DFT results

Compound, Case, Functional, Remark, Result
gas-phase reaction RhCl3 + SiH4 → RhHCl2 + SiH3Cl, -, PBE0-D3(BJ), a ground state's spin is unsure, "magnitude of the imaginary frequency at the transition state 88 cm⁻¹; r‡(Si···H), breaking 1.742 angstrom; r‡(Rh···Cl), breaking 2.274 angstrom; transition-state Rh-H bond length (bond being formed) 1.621 angstrom; transition-state Cl-Si bond length (bond being formed) 2.973 angstrom"
gas-phase reaction SeH(OEt) → SeH(OH) + C2H4, -, PBE0-D3(BJ), -, "magnitude of the imaginary frequency at the transition state 1567 cm⁻¹; r‡(C···H), breaking 1.395 angstrom; r‡(O···C), breaking 1.905 angstrom; transition-state O-H bond length (bond being formed) 1.239 angstrom"
gas-phase reaction Sb(OiPr)3 → SbH(OiPr)2 + Me2CO, -, PBE0-D3(BJ), -, "magnitude of the imaginary frequency at the transition state 506 cm⁻¹; r‡(C···H), breaking 1.449 angstrom; r‡(Sb···O), breaking 2.347 angstrom; transition-state Sb-H bond length (bond being formed) 1.882 angstrom"
gas-phase reaction SiMe2(OMe)2 + H2O → SiMe(OH)(OMe)2 + CH4, -, PBE0-D3(BJ), -, "magnitude of the imaginary frequency at the transition state 1230 cm⁻¹; r‡(O···H), breaking 1.239 angstrom; r‡(Si···C), breaking 2.200 angstrom; transition-state C-H bond length (bond being formed) 1.351 angstrom; transition-state Si-O bond length (bond being formed) 1.883 angstrom"
gas-phase reaction Si2Cl6 → SiCl4 + SiCl2, -, PBE0-D3(BJ), -, absolute value of the TS imaginary frequency 131 cm⁻¹; d(Si–Cl) at the transition state for the bond being cleaved 2.467 angstrom; d(Si–Si) at the saddle point for the bond being cleaved 2.539 angstrom; forming Si-Cl bond distance at the TS 2.18 angstrom
gas-phase reaction TiCp2Cl2 + SiH4 → TiCp2HCl + SiH3Cl, -, PBE0-D3(BJ), -, "magnitude of the imaginary frequency at the transition state 126 cm⁻¹; r‡(Si···H), breaking 1.556 angstrom; r‡(Ti···Cl), breaking 3.259 angstrom; transition-state Ti-H bond length (bond being formed) 1.823 angstrom; transition-state Cl-Si bond length (bond being formed) 2.491 angstrom"
gas-phase reaction GeH3(hmds) → GeH2 + SiMe3(NHSiMe3), hmds: bis(trimethylsilyl)amido, PBE0-D3(BJ), -, "magnitude of the imaginary frequency at the transition state 1489 cm⁻¹; r‡(Ge···H), breaking 1.598 angstrom; r‡(Ge···N), breaking 2.067 angstrom; transition-state N-H bond length (bond being formed) 1.490 angstrom"
gas-phase reaction Rh(acac)3 + H2 → RhH(acac)2 + Hacac, acac: acetylacetonato, PBE0-D3(BJ), -, "magnitude of the imaginary frequency at the transition state 358 cm⁻¹; d‡(H···H), breaking bond 0.760 angstrom; r‡(Rh···O), breaking 2.796 angstrom; transition-state O-H bond length (bond being formed) 1.906 angstrom; transition-state Rh-H bond length (bond being formed) 2.228 angstrom"